When Lu$_4$Zn$_{15}$ (Pmmm) is calculated with r²SCAN, the density ρ is 8.62 g/cm³, the E$_{compound}$ − E$_{competing}$ phases is 51 meV/atom, the cohesive energy E$_c$ is 2.36 eV/atom and the DOS at the Fermi level is 0.43 per eV per atom.
We ran r²SCAN on NaV$_2$H$_6$ (P4/mmm) and found that its density ρ is 2.32 g/cm³, its E$_{compound}$ − E$_{competing}$ phases is 180 meV/atom, its cohesive energy E$_c$ is 2.79 eV/atom and its DOS at the Fermi level is 0.21 per eV per atom.